Na$_{2}$Cd$_{3}$SnO$_{6}$ (Fddd, No. 70), (102) facet
functional: r2SCAN
surface energy per unit area: 0.90 J/m2

ordered BeGe$_{0.5}$Si$_{0.5}$N$_{2}$ (I$\bar{4}$2m, No. 121), (110) facet
functional: r2SCAN
remark: may be polar
surface energy per unit area: 3.11 J/m2

RbYTe$_{2}$ (P6$_{3}$/mmc, No. 194), (0001) facet
functional: r2SCAN
surface energy per unit area: 0.40 J/m2

LiLuMg$_{18}$Se$_{16}$S$_{4}$ (P4/mmm, No. 123), (201) facet
functional: r2SCAN+rVV10
surface energy per unit area: 0.61 J/m2

LiAuZn2 (Fm-3m), (110) surface
functional: r2SCAN
surface energy per unit area: 1.02 J/m2

MgAl$_{4}$Te$_{7}$ (P1, No. 1), (01$\bar{1}$) facet
functional: r2SCAN
surface energy per unit area: 0.36 J/m2

Fe$_{2}$CoAs$_{2}$P$_{4}$ (P$\bar{1}$, No. 2), (001) facet, spin-paired calculation
functional: r2SCAN
surface energy per unit area: 1.32 J/m2

Sr$_{2}$Al$_{3}$ (Fdd2, No. 43), (101) facet
functional: r2SCAN
surface energy per unit area: 0.74 J/m2